We ran r2SCAN on orthorhombic Ba1 Ga4 O7 (space group Pmn2$_{1}$) (T = 600 K) and found that its phonon thermal conductivity along the a axis is 0.95 W/(m·K), its b-axis lattice thermal conductivity is 0.94 W/(m·K) and its κ$_{L}$ along c is 1.0 W/(m·K). When p-type carriers in α-quartz GeO$_{2}$ (space group P3$_{1}$21) is calculated with PBEsol on HSE06 bands + spin-orbit coupling (remark: At their thermal speed the carriers would travel less than 0.5 nm between collisions, so transport in bands, which the calculation assumes, doesn't hold), the a-axis conductivity mass at 300 K is 11 m0 and the transport effective mass in the c direction at 300 K is 4.1 m0. When CB electrons in triclinic ordered Ba$_{0.75}$Sr$_{0.25}$Si$_{2}$O$_{2}$N$_{2}$ (space group P1) is calculated with HSE06 + spin-orbit coupling, the thermoelectric power at 600 K and a carrier density of 1e+18 cm⁻³ is -580 uV/K, the thermoelectric power at 600 K and a carrier density of 1e+19 cm⁻³ is -381 uV/K, the thermoelectric power at 600 K and a carrier density of 1e+20 cm⁻³ is -184 uV/K and the thermoelectric power at 600 K and a carrier density of 1e+21 cm⁻³ is -39 uV/K. We ran r2SCAN and r2SCAN+rVV10 on Zn3In2Se6 (space group R3) and found that its static dielectric constant ε$_{0}$ is 10.2. When monoclinic Ba1 O6 Ta2 (space group C2/m) (T = 300 K) is calculated with r2SCAN, the 50% thermal conductivity accumulation frequency at 100 nm grain size is 83 1/cm and the 90% thermal conductivity accumulation frequency at 100 nm grain size is 413 1/cm. We ran r2SCAN on rhombohedral Bi1 In3 O8 Sr2 (space group R3m) and found that its optical permittivity ε$_{opt}$ is 4.14, its vibrational part of the static dielectric constant is 6.02, its n is 2.03, its birefringence Δn is 0.047, its electronic zero-frequency reflectivity R(0) is 0.116 and its electronic polarizability α$_{e}$ is 27.3 Å³ per formula unit. We ran r2SCAN on AuGeSiP3 (space group Cm) (at 300 K) (remark: metallic, and in good metals electrons carry most of the heat; the lattice part leaves out scattering by electrons, so may be too high) and found that its lattice thermal conductivity κ$_{L}$ of an individual 100 nm crystallite along the a axis is 1.8 W/(m·K), its grain-interior phonon thermal conductivity parallel to b at 100 nm grain size is 6.7 W/(m·K) and its lattice contribution to the thermal conductivity along c within one grain of size 100 nm is 1.7 W/(m·K). We ran r2SCAN+U on triclinic Mg1 O6 V3 (space group P1) and found that its ΔH$_{f}$ is -2.54 eV/atom. We ran HSE06 + spin-orbit coupling on CB electrons in tetragonal ordered Sr$_{0.5}$Ca$_{0.5}$O (space group I4$_{1}$/amd) and found that its (PF/τ)_max (300 K) is 10 ×10¹⁰ W/(m K² s), its (PF/τ)_max (600 K) is 31 ×10¹⁰ W/(m K² s) and its (PF/τ)_max (900 K) is 55 ×10¹⁰ W/(m K² s). We ran r2SCAN + spin-orbit coupling on p-type carriers in wurtz-stannite AgCd$_{2}$GaSe$_{4}$ (remark: The undoped crystal's own electrons and holes change the coefficient by 10 μV/K or more up to 10¹⁸ per cm³ at 900 K, and the second set's often at heavier doping and lower temperature too. Those values hang on the gap, and on giving electrons and holes the same relaxation time. r2SCAN usually makes a gap too narrow. HSE06 gives these bands a gap of 1.46 eV) and found that its highest power factor normalised by the relaxation time at 300 K with a Seebeck coefficient of magnitude no less than 100 microvolts per K is 5.0 ×10¹⁰ W/(m K² s). When AgZn2InS4 (space group I-42m) is calculated with r2SCAN + spin-orbit coupling, the a-axis electrical conductivity per relaxation time σ/τ of the undoped material at 900 K is 0.00070 ×10¹⁸ per Ω m s and the ratio of c-axis electrical conductivity to relaxation time at 900 K without doping is 0.00067 ×10¹⁸ per Ω m s. When CB electrons in tetragonal ordered ZnSn$_{0.5}$Si$_{0.5}$As$_{2}$ (space group I$\bar{4}$2m) is calculated with r2SCAN + spin-orbit coupling (remark: The undoped crystal's own electrons and holes change the coefficient by 10 μV/K or more up to 10¹⁸ per cm³ at 600 K and up to 10¹⁹ at 900 K, and the second set's often at heavier doping and lower temperature too. Those values hang on the gap, and on giving electrons and holes the same relaxation time. r2SCAN usually makes a gap too narrow. HSE06 gives these bands a gap of 0.69 eV), the highest power factor normalised by the relaxation time at 600 K with a Seebeck coefficient of magnitude no less than 100 microvolts per K is 13 ×10¹⁰ W/(m K² s) and the highest power factor normalised by the relaxation time at 900 K with a Seebeck coefficient of magnitude no less than 100 microvolts per K is 29 ×10¹⁰ W/(m K² s). When MgTiN2 (space group Pnma) is calculated with r2SCAN, the mean on-site interatomic force constant (IFC) for Mg is 182 N/m, the mean on-site interatomic force constant (IFC) for Ti is 353 N/m and the mean on-site interatomic force constant (IFC) for N is 249 N/m. When triclinic F6 In2 Mn1 (space group P$\bar{1}$) is calculated with r2SCAN+U, the lattice vibrational free energy at 50 K is 41 meV/atom, the lattice vibrational free energy at 100 K is 38 meV/atom, the lattice vibrational free energy at 200 K is 23 meV/atom, the lattice vibrational free energy at 298 K is -2 meV/atom, the lattice vibrational free energy at 600 K is -119 meV/atom and the lattice vibrational free energy at 1000 K is -333 meV/atom. We ran r2SCAN+U on rhombohedral F6 Hf1 Ni1 (space group R$\bar{3}$) and found that its magnetization M is 0.00 μ_B/atom. We ran HSE06 + spin-orbit coupling on holes in Cu2ZnGeTe4 (space group I-42m) and found that its thermoelectric power at 300 K and a carrier density of 1e+18 cm⁻³ is 380 uV/K, its thermoelectric power at 300 K and a carrier density of 1e+19 cm⁻³ is 212 uV/K, its thermoelectric power at 300 K and a carrier density of 1e+20 cm⁻³ is 80 uV/K and its thermoelectric power at 300 K and a carrier density of 1e+21 cm⁻³ is 27 uV/K.